Computed values

MoW2N3 (molybdenum tungsten nitride) [R32] by PBEsol => c33 757.6 GPa, c44 125.7 GPa, νH 0.303, longitudinal wave velocity of the polycrystalline aggregate 6.747 km/s, polycrystalline shear wave velocity 3.584 km/s, θD from elastic constants 553.4 K
CdZn2STe2 [I-4m2], +1.5% uniaxial strain along [001] by vdW-DF-C09 => cell volume per atom 26.6 Å³/atom
Mg-Co-Al compound Mg2CoAl3 [P6_3/mmc] by PBEsol => formation energy from the elements -0.19 eV per atom
Mg-W-Cu compound Mg2WCu3 [P4/mmm] by SOGGA => min. optical phonon freq. at Γ (imag. as negative) 87.52 cm⁻¹
Li2Sr2PSb [P-6m2] by PET-OMat-S (machine-learned potential) (remark: without LO-TO splitting) => highest phonon wavenumber at q = 0 (without LO–TO splitting) 419 cm⁻¹
HfSnSe2Te2 [C2/m] by r2SCAN+D3(BJ) => mean density of states in a window of roughly ±0.4 eV centred on EF 0.154 states/eV per atom
V-Cr-Ir-Mn compound VCrIr3Mn3 [P-6m2], -2% uniaxial strain along [11-20] by r2SCAN => min. optical phonon freq. at Γ (imag. as negative) -71.94 cm⁻¹
LiAlSiSe4 [I-4] by r2SCAN+D3(BJ)+SOC => directionally averaged hole effective mass (harmonic mean) 0.571 m_0
ordered W0.25Mo0.75N [Pmm2] by MACE-MPA-0 (machine-learned potential) (remark: without LO-TO splitting) => highest phonon wavenumber at q = 0 (without LO–TO splitting) 631 cm⁻¹
Ta-Cu-Rh-Zn compound TaCuRhZn [I-4m2] by PBEsol => bulk modulus B 202 GPa
Ti2S2SeTe [P3m1] by BEEF-vdW => formation energy from the elements -1.11 eV per atom
InAsSSe3 [P1] by optB88-vdW => directionally averaged hole effective mass (harmonic mean) 0.314 m_0
orthorhombic Sb2Se3 [Pnma], -1% biaxial strain in the (100) plane by PET-OMat-S+D3(BJ) (machine-learned potential) => min. optical phonon freq. at Γ (imag. as negative) 20.84 cm⁻¹
Y2Pt3Si (yttrium platinum silicide) [R-3m] by HSE06 => mean density of states in a window of roughly ±0.2 eV centred on EF 0.306 states/eV per atom
Cs2FBr [R-3m] by HSE06 => calculated direct band gap 5.567 eV
Hf-Zr-Pb compound Hf2ZrPb3 [Cmmm] by PET-OMat-S (machine-learned potential) => bulk modulus B 82 GPa